Compound; System; Method; Remark; Result
bare Al(111); ordered monolayer of the sulfonic acid C12H26O3S (R-SO3H → RSO3* + ½ H2, R = dodecyl), 4.84 molecules per nm², 1 per cell; optB88-vdW on rev-vdW-DF2 geometries; "this kind of calculation missed its lab check; such changes were mostly too negative; noisy by about 0.05 eV; a thicker slab binds a little more weakly"; work function difference (coated minus uncoated) -1.94 eV
uncovered β-Ga2O3 (010) surface; ordered monolayer of the alcohol C12H26O (R-OH → RO* + H*, R = dodecyl, H* on a surface anion), molecular coverage 4.37 nm⁻², 3 per periodic cell; rev-vdW-DF2; "this kind of calculation missed its lab check; such changes were mostly too negative"; vacuum level shift ΔE_vac on coating, excluding band bending -1.81 eV
bare Co(0001); ordered monolayer of the carboxylic acid C13H23F3O2 (R-COOH → RCOO* + ½ H2, R = 12,12,12-trifluorododecyl), 3.17 molecules per nm², 1 per cell; r2SCAN+rVV10 on rev-vdW-DF2 geometries; "this kind of calculation missed its lab check; such changes were mostly too negative"; work function difference (coated minus uncoated) -0.65 eV
bare TiN(100); ordered monolayer of the amine C10H6F17N (R-NH2 → RNH2*, R = 1H,1H,2H,2H-perfluorodecyl), 2.8 molecules per nm², 1 per cell; BEEF-vdW on rev-vdW-DF2 geometries; "this kind of calculation missed its lab check; such changes were mostly too negative"; work function difference (coated minus uncoated) -0.21 eV
bare monoclinic HfO2(-111); ordered monolayer of the carboxylic acid C7H5F9O2 (R-COOH → RCOO* + H*, R = 1H,1H,2H,2H-perfluorohexyl, H* on a surface anion), 3.44 molecules per nm², 3 per cell; optB88-vdW on rev-vdW-DF2 geometries; "this kind of calculation missed its lab check; such changes were mostly too negative"; vacuum level shift ΔE_vac on coating, excluding band bending -0.75 eV
4H-SiC(0001), with one OH on each top Si atom; ordered monolayer of the silanetriol C11H27NO3Si (O-H* + R-Si(OH)3 → O-Si(OH)2R* + H2O, R = 11-aminoundecyl), molecular coverage 3.49 nm⁻², 2 per periodic cell; optB88-vdW on rev-vdW-DF2 geometries; "this kind of calculation missed its lab check; on the hexagonally stacked one of this polytype's two terraces; such changes were mostly too negative; the silanes aren't cross-linked; the uncoated slab has two close forms, which differ in work function"; vacuum level shift ΔE_vac on coating, excluding band bending 0.30 eV
bare WC(0001), ending in W; ordered monolayer of the phosphonic acid C6H7O3P (R-PO(OH)2 → RPO3H* + ½ H2, R = phenyl), 3.9 molecules per nm², 2 per cell; rev-vdW-DF2; "this kind of calculation missed its lab check; such changes were mostly too negative"; work function difference (coated minus uncoated) -2.84 eV
uncovered β-Mo2N (001) surface; ordered monolayer of the phosphonic acid C4H11O3P (R-PO(OH)2 → RPO3H* + ½ H2, R = butyl), molecular coverage 3.69 nm⁻², 2 per periodic cell; r2SCAN+rVV10 on rev-vdW-DF2 geometries; "this kind of calculation missed its lab check; r2SCAN+rVV10's magnetism here may be an artefact; such changes were mostly too negative; protons moved, so the layer isn't quite the equation's product"; work function difference (coated minus uncoated) -0.93 eV
clean RuO2(110); ordered monolayer of the carboxylic acid C7H6O2 (R-COOH → RCOO* + H*, R = phenyl, H* on a surface anion), molecular coverage 5.1 nm⁻², 2 per periodic cell; optB88-vdW on rev-vdW-DF2 geometries; "this kind of calculation missed its lab check; r2SCAN+rVV10's magnetism here may be an artefact; such changes were mostly too negative; noisy by about 0.05 eV; not every molecule is bonded to the surface; protons moved, so the layer isn't quite the equation's product; without spin, though the layer may be magnetic"; work function difference (coated minus uncoated) -1.71 eV
clean ZrN(100); ordered monolayer of the thiol C10H5F17S (R-SH → RS* + ½ H2, R = 1H,1H,2H,2H-perfluorodecyl), molecular coverage 3.18 nm⁻², 2 per periodic cell; BEEF-vdW on rev-vdW-DF2 geometries; "this kind of calculation missed its lab check; such changes were mostly too negative"; work function difference (coated minus uncoated) 2.16 eV
clean Re(0001); ordered monolayer of the amine C18H39N (R-NH2 → RNH2*, R = octadecyl), molecular coverage 3.81 nm⁻², 1 per periodic cell; rev-vdW-DF2; "this kind of calculation missed its lab check; such changes were mostly too negative"; work function difference (coated minus uncoated) -2.65 eV
clean Au(111); ordered monolayer of the phosphonic acid C7H9O3P (R-PO(OH)2 → RPO3H* + ½ H2, R = benzyl), molecular coverage 3.43 nm⁻², 1 per periodic cell; BEEF-vdW on rev-vdW-DF2 geometries; "this kind of calculation missed its lab check; such changes were mostly too negative; without the herringbone reconstruction"; work function difference (coated minus uncoated) -0.58 eV
clean AlN(10-10); ordered monolayer of the phosphonic acid C2H7O3P (R-PO(OH)2 → RPO3H* + H*, R = ethyl, H* on a surface anion), molecular coverage 4.32 nm⁻², 2 per periodic cell; r2SCAN+rVV10 on rev-vdW-DF2 geometries; "this kind of calculation missed its lab check; such changes were mostly too negative; protons moved, so the layer isn't quite the equation's product; the molecules pull a cation off the surface, and may etch it"; vacuum level shift ΔE_vac on coating, excluding band bending -0.61 eV
clean GaN(10-10); ordered monolayer of the thiol C2H6S (R-SH → RS* + H*, R = ethyl, H* on a surface anion), molecular coverage 3.04 nm⁻², 1 per periodic cell; r2SCAN+rVV10 on rev-vdW-DF2 geometries; "this kind of calculation missed its lab check; such changes were mostly too negative"; vacuum level shift ΔE_vac on coating, excluding band bending -0.27 eV
(001) face of bare monoclinic ZrO2; ordered monolayer of C6H6O (R-OH → RO* + H*, R = phenyl, H* on a surface anion), molecular coverage 2.48 nm⁻², 2 per periodic cell; r2SCAN+rVV10 on rev-vdW-DF2 geometries; "this kind of calculation missed its lab check; such changes were mostly too negative; the surface may rebuild to a lower form"; vacuum level shift ΔE_vac on coating, excluding band bending -0.50 eV
(0001)-oriented α-Al2O3 with a hydroxylated surface (15.3 bridging OH sites/nm²); ordered monolayer of the silanetriol C11H24O3Si (O-H* + R-Si(OH)3 → O-Si(OH)2R* + H2O, R = undec-10-enyl), molecular coverage 5.11 nm⁻², 1 per periodic cell; BEEF-vdW on rev-vdW-DF2 geometries; "this kind of calculation missed its lab check; such changes were mostly too negative; the silanes aren't cross-linked"; vacuum level shift ΔE_vac on coating, excluding band bending 1.44 eV
unpassivated (0001) face of hexagonal La2O3; ordered monolayer of the thiol C4H10S (R-SH → RS* + H*, R = butyl, H* on a surface anion), molecular coverage 2.99 nm⁻², 2 per periodic cell; optB88-vdW on rev-vdW-DF2 geometries; "this kind of calculation missed its lab check; such changes were mostly too negative; includes a rearrangement of the surface"; vacuum level shift ΔE_vac on coating, excluding band bending -0.41 eV
clean MgO(100); ordered monolayer of the amine C12H27N (R-NH2 → RNH2*, R = dodecyl), molecular coverage 3.79 nm⁻², 1 per periodic cell; BEEF-vdW on rev-vdW-DF2 geometries; "this kind of calculation missed its lab check; such changes were mostly too negative"; vacuum level shift ΔE_vac on coating, excluding band bending -1.32 eV
bare NiAl(110); ordered monolayer of the amine C12H27N (R-NH2 → RNH2*, R = dodecyl), 4.33 molecules per nm², 1 per cell; r2SCAN+rVV10 on rev-vdW-DF2 geometries; "this kind of calculation missed its lab check; such changes were mostly too negative"; work function difference (coated minus uncoated) -3.05 eV
bare CoSi2(111), ending in a Si-Co-Si trilayer; ordered monolayer of the thiol C6H6S (R-SH → RS* + ½ H2, R = phenyl), molecular coverage 4.1 nm⁻², 2 per periodic cell; BEEF-vdW on rev-vdW-DF2 geometries; "this kind of calculation missed its lab check; such changes were mostly too negative"; work function difference (coated minus uncoated) -1.71 eV
clean Ni(111); ordered monolayer of the phosphonic acid C8H19O3P (R-PO(OH)2 → RPO3* + H2, R = octyl), molecular coverage 4.81 nm⁻², 1 per periodic cell; optB88-vdW on rev-vdW-DF2 geometries; "this kind of calculation missed its lab check; such changes were mostly too negative; noisy by about 0.05 eV"; work function difference (coated minus uncoated) -1.14 eV
clean Pt(111); ordered monolayer of the carboxylic acid C12H25NO2 (R-COOH → RCOO* + ½ H2, R = 11-aminoundecyl), molecular coverage 5 nm⁻², 1 per periodic cell; optB88-vdW on rev-vdW-DF2 geometries; "this kind of calculation missed its lab check; such changes were mostly too negative; noisy by about 0.05 eV"; work function difference (coated minus uncoated) -2.25 eV
clean RuAl(110); ordered monolayer of the amine C12H27N (R-NH2 → RNH2*, R = dodecyl), molecular coverage 3.99 nm⁻², 1 per periodic cell; optB88-vdW on rev-vdW-DF2 geometries; "this kind of calculation missed its lab check; r2SCAN+rVV10's magnetism here may be an artefact; such changes were mostly too negative; noisy by about 0.05 eV"; work function difference (coated minus uncoated) -2.60 eV
clean Pd(111); ordered monolayer of the phosphonic acid C6H7O3P (R-PO(OH)2 → RPO3H* + ½ H2, R = phenyl), molecular coverage 5.09 nm⁻², 2 per periodic cell; optB88-vdW on rev-vdW-DF2 geometries; "this kind of calculation missed its lab check; r2SCAN+rVV10's magnetism here may be an artefact; such changes were mostly too negative; noisy by about 0.05 eV; without spin, though the layer may be magnetic"; work function difference (coated minus uncoated) -1.92 eV